{"compound": "ZnTe", "space_group": "F-43m, #216", "system": "P_Te defect, defect charge -1, concentration 1e20 cm⁻³, carrier-phonon scattering not included", "method": "HSE06 (partly with r2SCAN force constants) + T-matrix and Boltzmann transport", "remark": "the same calculation in r2SCAN missed its lab check on dopants that give free carriers", "κ_lat at 300 K with the defects modeled as pure mass disorder [W/(m K)]": 15.1}
{"compound": "amorphous GaZnO_x (Ga/Zn = 5/1)", "system": "O atom (bonded to 3 Ga; 3.61 Å from the defect) at an O vacancy with one H 2.0 Å away (charge -1; as H on metal; the missing O was bonded to 3 Ga; the metals nearest to the vacant site are Ga at 1.2 Å, Ga at 1.5 Å, Ga at 2.9 Å, Ga at 3.3 Å and Ga at 3.5 Å)", "method": "LAK on r2SCAN geometries", "remark": "such values missed their lab check; a learned potential made the glass; metals trap two of the electrons; includes a lasting rearrangement of the glass", "C_Q (e²qQ/h) of ¹⁷O [MHz]": 4.77}
{"compound": "NbSi2", "space_group": "P6222, #180", "system": "vacancy-assisted Rh migration, substituting for Si, as a complex with a vacant Si site", "method": "RPBE on r2SCAN geometries", "remark": "not checked against measurements", "binding energy of the solute–vacancy pair (positive values mean binding) [eV]": 0.60}
{"compound": "reaction TaH3(cyclo[CCHCHCHCH])(Cp)* → TaH3(Cp)* + cyclo[CCHCHCHCH]* on N-terminated ε-TaN(10-11)", "method": "harmonic transition-state theory on optB88-vdW//rev-vdW-DF2", "remark": "the same calculation in rev-vdW-DF2 missed its lab check on barriers; an adsorbate's ring lies on the surface, and has nearly left its metal; the saddle has no imaginary mode on a rigid slab; the barrier may be too low, as DFT didn't follow the whole path", "decadic logarithm of the forward rate coefficient in s⁻¹ at 200 °C": 1.3, "decadic logarithm of the forward rate coefficient in s⁻¹ at 300 °C": 3.6, "decadic logarithm of the forward rate coefficient in s⁻¹ at 400 °C": 5.1}
{"compound": "amorphous Ga-Zn oxide (Ga:Zn = 1:1)", "system": "O atom (neighbours Ga at 1.83 Å (which has 4 O), Zn at 1.94 Å (4 O), Zn at 2.02 Å (4 O); 3.4 Å from the defect) at an O vacancy (charge 0; the missing O was bonded to 1 Ga and 3 Zn; nearest metals Ga at 1.6 Å, Zn at 1.8 Å, Zn at 2.5 Å, Zn at 2.7 Å and Ga at 3.6 Å)", "method": "r2SCAN with a full core hole", "remark": "such values missed their lab check; a learned potential made the glass", "O K-edge NEXAFS onset shift referenced to the same atom without the defect [eV]": -0.21, "O K-edge XAS spectral centroid relative to that of the same atom in the absence of the defect [eV]": 0.32}
{"compound": "β-Si3N4(0001) with NH2 and NH coverages of 6.0 and 6.0 nm⁻²", "system": "loss peak (mostly the bend of NH bonded to two Si) in the infrared difference spectrum (after less before, reacting groups only, field normal to the surface, 20 cm-1 line width) of the step Ru(dmbd)(CO)3 → Ru(dmbd)(CO)2* + CO (dmbd = 2,3-dimethylbutadiene), 1.5 nm² surface cell", "method": "r2SCAN+rVV10", "remark": "not checked against measurements; the product may have lower forms", "lost infrared intensity, normalised to one cell and quoted for a single line of matching height [km/mol]": 25}
{"compound": "amorphous InGaO_x (In/Ga = 2/1)", "system": "O atom (bonded to 3 In; 2.92 Å from the defect) at interstitial H (charge +1; as a hydroxyl; nearest metals Ga at 2.5 Å, In at 2.7 Å, In at 2.8 Å, Ga at 3.1 Å and In at 3.1 Å)", "method": "HSE06 on r2SCAN geometries", "remark": "such values missed their lab check; a learned potential made the glass; includes a lasting rearrangement of the glass", "C_Q (e²qQ/h) of ¹⁷O [MHz]": 5.62}
{"compound": "MgAl2O4 spinel", "system": "Be_Mg defect", "method": "r2SCAN meta-GGA", "unpaired-spin count for q = +1": 1, "unpaired-spin count for q = 0": 0.0}
{"compound": "P(CH3)2* dissociating to PCH3* + CH3* on Al/Cu-terminated η2 CuAl(001) in the b < c < a axis convention", "method": "optB88-vdW//rev-vdW-DF2", "remark": "not checked against measurements", "energy of reaction with all species adsorbed separately [eV]": -0.16}
{"compound": "4H-SiC", "space_group": "P63mc, #186", "system": "Sc_Si-Sc_Si pair, Si(k) and Si(k) sites, total magnetization 1 μ_B (q = -1) and 0 μ_B (q = -2)", "method": "HSE06 hybrid DFT", "remark": "the pair isn't bound at some charges; such values missed their lab check", "0 K emission peak width (FWHM) for capture of a CBM electron by the -1 charge state [eV]": 0.39, "FWHM at 0 K of the luminescence from hole capture by a centre of charge -2 [eV]": 0.34}
{"compound": "B3 AlSb", "system": "K_Al defect, optimal growth conditions for doping, K at -1.21 eV and Al at -0.43 eV on a chemical-potential scale where the pure elements are 0", "method": "r2SCAN+rVV10 with HSE06 band edges", "remark": "not converged with the cell's size; the defect may not keep this charge in a larger cell; not checked against measurements", "defect formation energy of the +1 charge state for E_F at the valence band edge [eV]": 3.29}
{"compound": "baddeleyite (ZrO2)", "system": "Tc_Zr defect, total spin moment of 1 μB in the -2 charge state and 2 μB in the -3 charge state", "method": "DD-r2SCAN", "remark": "the spin is unsure; a lower electronic state was found; one charge is never the lowest (negative U); such values missed their lab check", "relaxation energy in charge state -2, from the equilibrium geometry of charge state -3 [eV]": 1.84}
{"compound": "Si-I", "system": "B_Si-Au_Si pair, total spin moment of 1 μB in the +1 charge state and 2 μB in the 0 charge state", "method": "HISS + one-dimensional multiphonon theory with HSE06 coupling", "remark": "the spin is unsure; from an extrapolated curve; such values missed their lab check badly, and real capture can be far faster", "direct nonradiative multiphonon hole capture cross section at T = 300 K, initial charge state 0 [cm²]": 1.1e-15}
{"compound": "amorphous GaZnO_x (Ga/Zn = 1/2)", "system": "Zn atom (neighbours O at 1.93, 1.98 and 2.02 Å; H at 1.69 Å; nearest metal Zn at 2.86 Å; 1.69 Å from the defect) at an O vacancy holding one H (charge 0; as H on metal; the missing O was bonded to 1 Ga and 2 Zn; nearest metals Zn at 1.2 Å, Ga at 1.7 Å, Zn at 2.5 Å, Zn at 3.3 Å and Ga at 3.4 Å)", "method": "r2SCAN meta-GGA", "remark": "a learned potential made the glass; it may ionize in a larger cell; this form is never the stable one in HSE06", "s-orbital spin population in the atom's PAW sphere [electrons]": 0.017, "p-orbital spin population in the atom's PAW sphere [electrons]": 0.028, "d-projected spin population within the atomic PAW sphere [electrons]": 0.014}
{"compound": "N at the [1-10]-tilt Σ3 (112) coherent twin boundary in body-centered cubic W", "system": "1.36 at/nm² of solute", "method": "r2SCAN meta-GGA", "remark": "this method missed its lab check", "E_seg at the most stable site (reference: most stable site in bulk W, negative = bound) [eV]": -1.84}
{"compound": "aqueous cleavage of the Si-Ge bond of Si(OH)2-Ge on an edge of a ten-atom cage cut from silicon and capped with H, as on a (100) face, with Si elsewhere (a cluster model of SiGe) by HF", "system": "explicit solvation by 3 further H2O, 1 mol dm⁻³ etchant, by an associative mechanism", "method": "r2SCAN-D4/SMD//B3LYP-D4", "remark": "this method missed its lab check; the change with temperature is unreliable; ωB97M-V's barriers for Ge and SiGe are far above those from measured etch rates", "log₁₀(k_TST/s⁻¹) per bond (80 °C, [etchant] = 1 M)": 4.3}
{"compound": "InGaZnO4 glass", "system": "reaction In-O + HCl → In-Cl + H-O of one molecule with one In-O bond, at one 2.12 Å In–O bond chosen for a low-energy transition state, attacked In bonded to 6 O, leaving O bonded to 1 Zn and 2 In at 116° and 138° to that bond, in the product", "method": "r2SCAN+rVV10", "remark": "a learned potential made the glass; other bonds change too; the molecule falls apart with no barrier", "distance of the departing oxygen atom from the attacked indium atom [angstrom]": 2.81, "d(In–Cl) between the attacked atom and the Cl from the molecule [angstrom]": 2.63, "r(Cl_mol···H_transferred) [angstrom]": 2.14, "distance of the transferred hydrogen atom from the leaving oxygen atom [angstrom]": 0.97}
{"compound": "rutile TiO2", "space_group": "P42/mnm", "system": "Al on Ti's site next to F on O's site, charge +1, spin 1/2, about C1 symmetry", "method": "PBEsol on HSE06 geometries", "combined contribution of all aluminum atoms to the net spin magnetisation [electrons]": 0.00, "combined contribution of all fluorine atoms to the net spin magnetisation [electrons]": 0.00, "combined contribution of all oxygen atoms to the net spin magnetisation [electrons]": 1.08, "combined contribution of all titanium atoms to the net spin magnetisation [electrons]": -0.08}
{"compound": "NbAl3", "space_group": "I4/mmm, #139", "system": "vacancy-assisted Zr migration, substituting for Al, as a complex with a vacant Al site", "method": "PBEsol on r2SCAN geometries", "remark": "the same calculation in r2SCAN missed its lab check", "activation energy for diffusion with a frozen-in vacancy concentration [eV]": 1.17}
{"compound": "diamond-cubic Ge", "space_group": "Fd-3m, #227", "system": "N_Ge-C_Ge pair, total spin moment of 1 μB in the 0 charge state and 0 μB in the -1 charge state", "method": "DD-r2SCAN + one-dimensional multiphonon theory with HSE06 coupling", "remark": "other routes probably dominate; such values missed their lab check badly, and real capture can be far faster", "electron trapping cross-section at 300 K, direct multiphonon mechanism, trap charge 0 before capture [cm²]": 8.9e-17}
{"compound": "polar orthorhombic (Pca21) ZrO2 with Al on 6.25% of the cation sites and Ta on 6.25% of the cation sites", "system": "(001) film under -2% biaxial strain, one quasirandom Zr28Al2Ta2O64 supercell, lowest of the unconstrained polarization-reversal paths found, 32 f.u. reversed", "method": "DFT-LDA", "remark": "not checked against measurements", "polarisation switching barrier [meV per formula unit]": 21.5}
{"compound": "interstitial hydrogen near the interface between amorphous La2O3 and the underlying amorphous SiO2", "system": "inside the amorphous La2O3 film, 1.6 Å off interface 2, +1 state bonded to 1 lanthanum and 1 oxygen, -1 state bonded to 3 lanthanum", "method": "HSE06 hybrid DFT", "remark": "one site in one model", "spin-only total magnetic moment of the supercell, charge state -1 [Bohr magnetons]": 0.00, "H–La bond length, the shortest bond of the H atom, in charge state -1 [angstrom]": 2.329, "IAO charge on the hydrogen atom (q = -1) [e]": -0.30}
{"compound": "the gas-phase ligand exchange SiHCl(CH3)2 + SiH4 → SiH2ClCH3 + SiH3CH3", "method": "ωB97M-V//ωB97X-D3(BJ)", "remark": "not checked against measurements", "ΔH_rxn at 298 K [kJ mol⁻¹]": 12.3, "reaction Gibbs free energy (T = 100 °C, p = 1 bar) [kJ mol⁻¹]": 7.1, "reaction Gibbs free energy (T = 200 °C, p = 1 bar) [kJ mol⁻¹]": 5.8, "reaction Gibbs free energy (T = 300 °C, p = 1 bar) [kJ mol⁻¹]": 4.5, "reaction Gibbs free energy (T = 400 °C, p = 1 bar) [kJ mol⁻¹]": 3.2}
{"compound": "the reaction TaI5* → TaI4* + I* on Si-terminated TaSi2(10-12) precovered with 7.9 Cl per nm²", "system": "1.53 nm² cell", "method": "harmonic transition-state theory on RPBE//rev-vdW-DF2", "remark": "the surface itself rearranges; counts from the reactant's rearranged layer; the top may be too high, as its layer is in a higher form than the reactant's; may include a further rebuilding of the surface; any barrier to entering the layer is left out; only an estimate, as no saddle converged; may be too fast, as any rise to the separated fragments isn't counted", "log10 of the unblocked reaction probability per gas-surface encounter at 300 °C (no blocking by the layer)": -18.1}
{"compound": "amorphous HfO2 on amorphous In3GaZn2O8", "system": "O vacancy with added NH (charge +6; 0.7 Å into the amorphous In3GaZn2O8 from the interface; nearest its centre are H at 1.2 Å, N at 1.2 Å and O at 1.3 Å) in a stack", "method": "PBEsol on HSE06 geometries", "remark": "atoms' shifts narrowly missed their lab check; one small model of the interface; includes a wider rearrangement of the stack; atoms move off their sites; the passivant doesn't stay bonded at the defect; a lower structure may be missing", "defect-induced initial-state Hf 4f CLS of a single atom at 3.4 Å from the centre of the defect [eV]": 0.83, "defect-induced initial-state O 1s CLS of a single atom at 3.4 Å from the centre of the defect [eV]": 0.68, "defect-induced initial-state O 1s CLS of a single atom at 3.5 Å from the centre of the defect [eV]": 0.64, "defect-induced initial-state Hf 4f CLS of a single atom at 3.5 Å from the centre of the defect [eV]": 0.60, "defect-induced initial-state O 1s CLS of a single atom at 3.7 Å from the centre of the defect [eV]": 0.84}
{"compound": "wet-etch step in which HF and H3O⁺ in water jointly break the Si-O bond of the SiO2 cluster model Si(OH)3-OSi(OSiH3)3", "system": "3 extra explicit H2O, [preassociated etchant] = 1 M, associative mechanism", "method": "PBE0-D3(BJ)/SMD//B3LYP-D4", "remark": "this method missed its lab check", "Gibbs free energy of the reactant complex relative to the separated reactants at 25 °C [kJ mol⁻¹]": 22.4, "first transition-state free energy with respect to infinitely separated reactants (silicon–fluorine bond formation and hydrogen transfer, 25 °C) [kJ mol⁻¹]": 61.9, "relative Gibbs energy of intermediate 1 (adduct, 25 °C, separated reactants = 0) [kJ mol⁻¹]": 37.5, "Gibbs free energy of the second intermediate (adduct) relative to the separated reactants at 25 °C [kJ mol⁻¹]": 39.3, "ΔG(separated reactants → Si-O cleavage TS3) at 25 °C [kJ mol⁻¹]": 44.1, "Gibbs free energy change from the separated reactants to the product complex at 25 °C [kJ mol⁻¹]": 25.1}
{"compound": "reaction Ni(tmeda)Cl2* → Ni(tmeda)Cl* + Cl* on Ni/Si-terminated NiSi(111) precovered with 5.2 Cl per nm²", "system": "1.54 nm² cell, tmeda: tetramethylethylenediamine", "method": "harmonic transition-state theory on r2SCAN+rVV10//rev-vdW-DF2", "remark": "the same calculation in rev-vdW-DF2 missed its lab check on clean surfaces' barriers; the layer rearranges into a higher form than its reference, and a lower one may exist; the search may have missed a lower arrangement of the layer; may be too fast, as any rise to the separated fragments isn't counted; may be bound too weakly, as this method favours another spin", "decadic logarithm of the forward rate coefficient in s⁻¹ at 200 °C": 13.0, "decadic logarithm of the forward rate coefficient in s⁻¹ at 300 °C": 13.1, "decadic logarithm of the forward rate coefficient in s⁻¹ at 400 °C": 13.1}
{"compound": "lone NH3 molecule on free-standing 2D h-BN with an 16-atom vacancy of four rings in a pyrene arrangement, the pore rim of 10 atoms each carrying one H", "system": "the relaxed defect's two sides differ, and one is called the upper, in its physisorption well on the upper side on the way in", "method": "r2SCAN+rVV10", "height of its centre of mass above the sheet's mid-plane [Å]": 1.02, "in-plane separation between the molecular center of mass (COM) and the center of the defect [angstrom]": 1.19, "angle between the line from the molecule's N to the mean of its H and the normal that points away from the sheet [degrees]": 48, "q_Bader(molecule) [e]": 0.02, "smallest separation between nitrogen in the molecule and hydrogen in the sheet [angstrom]": 2.42, "d(N–H)_max in the molecule [angstrom]": 1.017}
{"compound": "bare Mo(110)", "system": "Zn atom (bonded to 2 C, and to 4 Mo of the surface) of intact adsorbed ZnMe2, coverage 0.89 per nm²", "method": "PBEsol ΔSCF on r2SCAN+rVV10 geometries", "remark": "not checked against measurements; at best metastable, as a reacted form is lower", "core-level Zn 2p3/2 binding-energy shift (relative to Zn bonded to 2 C in gaseous ZnMe2, after adding the adsorbate-free surface's work function) [eV]": -2.67}
{"compound": "wurtzite ZnO", "space_group": "P63mc", "system": "Tc on Zn's site, in its lowest form at each charge", "method": "DD-r2SCAN", "remark": "the spin is unsure; not checked against measurements", "trace of the relaxation volume tensor for q = +2, E_F at the VBM [Å^3]": 10.2, "relaxation volume in charge state +2 with the Fermi level at the conduction band minimum [Å^3]": 15.2, "linear strain dependence of the formation energy under in-plane biaxial tension on (001), defect charge +2, Fermi level pinned at the valence band edge [meV/%]": -189, "strain derivative of the defect formation energy for uniaxial stress along [100] (tensile strain positive), charge state +2, E_F at the VBM, minimum over defect orientations [meV/%]": -55, "max. dE_f/dε over orientations (uniaxial stress ∥ [100], tensile ε > 0, q = +2, E_F = E_VBM) [meV/%]": -46}
{"compound": "Mo substituting for Sc at the Σ5 (310)[001] symmetric tilt grain boundary in L12 Al3Sc", "system": "1.89 at/nm² of solute", "method": "PBEsol + Landauer transport", "remark": "the same calculation in r2SCAN missed its lab check on pure metals' clean boundaries; may not be converged", "added area-specific resistance vs. the undoped boundary [fΩ m²]": 0.16, "area-specific resistance [fΩ m²]": 1.92, "mean electron reflection probability [%]": 52.7, "ballistic Landauer conductance per unit area [×10¹⁵ S/m²]": 0.2748}
{"compound": "the reaction Ir(MeCp)(chd)* → Ir(chd)* + (MeCp)* on Ir(100)", "system": "chd: 1,3-cyclohexadiene", "method": "harmonic transition-state theory on RPBE//rev-vdW-DF2", "remark": "an adsorbate's ring lies on the surface, and has nearly left its metal", "decadic logarithm of the forward rate coefficient in s⁻¹ at 200 °C": 8.9, "decadic logarithm of the forward rate coefficient in s⁻¹ at 300 °C": 9.7, "decadic logarithm of the forward rate coefficient in s⁻¹ at 400 °C": 10.3}